Simulation summary

- Sc₂IrGa(311) (space group Fm3̄m): r²SCAN work function 3.5 eV
- Zr₄Al₂S(203̄) (space group C2/m): r²SCAN work function 3.7 eV
- BaPdGa(110) (space group P2₁3): r²SCAN work function 2.2 eV
- TiVAl₂(101) (space group P4/mmm): r²SCAN work function 4.2 eV
- TiFePd6 (space group P4/mmm), (111) surface: r2SCAN+rVV10 work function 4.7 eV
- InZr₂Te₄(001) (space group C2/m): r²SCAN work function 3.9 eV
- ThAgSn₂(116) (space group I4/mmm): r²SCAN work function 3.8 eV
- Mn₄RuAl₅(105) (space group Pmmm): r²SCAN work function 4.6 eV